DFT results

NiAl(110) with 1.1 F per nm² on its terrace, etch step *Ni + *F → NiF(g) (the Ni is an adatom, and takes F from the terrace), 0.92 nm² surface cell
functional: RPBE//r2SCAN+rVV10
remark: not checked against measurements; another form of the site takes a further ligand with no barrier
reaction energy to the adsorbed products, before desorption: 0.21 eV
reaction energy with the product kept adsorbed in its lowest-energy geometry found: 0.01 eV

CO adsorbed on Ru(10-15) precovered with 8.9 O per nm², 1.35 nm² cell
functional: rev-vdW-DF2
remark: the search may have missed a lower arrangement of the layer
net adsorbate charge (Bader partitioning of the electron density): -0.07 e
change in surface work function after adsorption: 0.00 eV
top harmonic vibrational frequency of the adsorbed species: 2010 1/cm

an extra Tl atom in amorphous Pd78Cu6Si16, relaxed from the largest voids, mean over sites
functional: DFT (r2SCAN)
remark: not checked against measurements; a learned potential made the glass
heat of solution relative to bulk Tl: 0.19 eV
solution energy at the transition state of the lowest-barrier hop (bulk Tl reference): 1.14 eV

hydroxylated m-ZrO2(-111) surface (4.5 bridging OH/nm²), reaction O-H* + Ru(tmm)(CO)3 → O-Ru(CO)3(tmm·H)* (Ru(tmm)(CO)3 = tricarbonyl(trimethylenemethane)ruthenium) at a full inhibitor layer of (dimethylamino)trimethylsilane (bound by SiMe3(NMe2) + H* → SiC3H9* + C2H7N; 3.0 per nm²), less one molecule per cell,, 1.33 nm² supercell
functional: optB88-vdW//r2SCAN+rVV10
remark: not checked against measurements
apparent activation energy relative to the separated reactants: 0.33 eV
activation energy from the adsorbed state: 1.31 eV
shift of the transition-state energy by the inhibitor, inhibited less uninhibited surface, each at its best site: 0.20 eV
reaction energy from the separated reactants to the adsorbed products: -0.17 eV